Computed values

Os2YbLaSi2 (#99) was studied in r2SCAN meta-GGA, where its quadrupole coupling size (Os) equals 465 MHz and its highest NQR line (Os) equals 234 MHz. Au2Pd3Sc (#65) was studied in r2SCAN meta-GGA, where its quadrupole coupling size (Au) equals 154 MHz and its highest NQR line (Au) equals 78.9 MHz. Within r2SCAN meta-GGA, Zn6IrZr2 (#164) is found to have a quadrupole coupling size (Ir) of 65.4 MHz and a highest NQR line (Ir) of 32.7 MHz. Within r2SCAN meta-GGA, Ga4AuCu3Sr2 (#115) is found to have a quadrupole coupling size (Au) of 62.0 MHz and a highest NQR line (Au) of 31.0 MHz. Within r2SCAN meta-GGA, Na2HgPdF8 (P2/m) is found to have a quadrupole coupling size (Hg) of 405 MHz and a highest NQR line (Hg) of 219 MHz. Within r2SCAN meta-GGA, Au2SrGe (#63) is found to have a quadrupole coupling size (Au) of 250 MHz and a highest NQR line (Au) of 125 MHz. Within r²SCAN+rVV10, BiAu2La2 (#127) is found to have a quadrupole coupling size (Au) of 154 MHz and a highest NQR line (Au) of 87.4 MHz. Within r2SCAN meta-GGA, SnIr2Ti2 (#127) is found to have a quadrupole coupling size (Ir) of 214 MHz and a highest NQR line (Ir) of 114 MHz. Within r²SCAN+rVV10, Hg2Cs2GeBr4 (#139) is found to have a quadrupole coupling size (Hg) of 210 MHz and a highest NQR line (Hg) of 105 MHz. ZnIr2Ta (#47) was studied in r2SCAN meta-GGA, where its quadrupole coupling size (Ir) equals 349 MHz and its highest NQR line (Ir) equals 175 MHz. Within r²SCAN+rVV10, MnOs2O8 (P-1) is found to have a quadrupole coupling size (Os) of 314 MHz and a highest NQR line (Os) of 160 MHz. AuSrO2 (#51) was studied in r2SCAN meta-GGA, where its quadrupole coupling size (Au) equals 400 MHz and its highest NQR line (Au) equals 218 MHz. InAu2Ba2 (#15) was studied in r2SCAN meta-GGA, where its quadrupole coupling size (Au) equals 449 MHz and its highest NQR line (Au) equals 227 MHz. Within r2SCAN meta-GGA, Sr2Pt3AuIn4 (P-4m2) is found to have a quadrupole coupling size (Au) of 256 MHz and a highest NQR line (Au) of 128 MHz. Within r2SCAN meta-GGA, AuPd3La2As4 (#115) is found to have a quadrupole coupling size (Au) of 14.4 MHz and a highest NQR line (Au) of 7.20 MHz. Within r²SCAN+rVV10, Sr3ZnBi (C2/m) is found to have a quadrupole coupling size (Bi) of 140 MHz and a highest NQR line (Bi) of 22.8 MHz. Within r2SCAN meta-GGA, Os2MgO6 (#136) is found to have a quadrupole coupling size (Os) of 160 MHz and a highest NQR line (Os) of 88.4 MHz. Within r2SCAN meta-GGA, IrIn2O6 (#136) is found to have a quadrupole coupling size (Ir) of 766 MHz and a highest NQR line (Ir) of 402 MHz. Al2Ir2Fe2TaTi (#115) was studied in r2SCAN meta-GGA, where its quadrupole coupling size (Ir) equals 32.2 MHz and its highest NQR line (Ir) equals 17.8 MHz. Within r²SCAN+rVV10, ScAuSrTe3 (#11) is found to have a quadrupole coupling size (Au) of 102 MHz and a highest NQR line (Au) of 55.4 MHz. Within r2SCAN meta-GGA, Ir9La2Ca (#166) is found to have a quadrupole coupling size (La) of 6.34 MHz and a highest NQR line (La) of 1.36 MHz. Within r2SCAN meta-GGA, KAuF4 (I4/mcm) is found to have a quadrupole coupling size (Au) of 242 MHz and a highest NQR line (Au) of 121 MHz. Within r2SCAN meta-GGA, AuAgPt (#12) is found to have a quadrupole coupling size (Au) of 87.3 MHz and a highest NQR line (Au) of 44.7 MHz. Within r2SCAN meta-GGA, Ba2Au6ZnAl (R-3m) is found to have a quadrupole coupling size (Au) of 283 MHz and a highest NQR line (Au) of 144 MHz.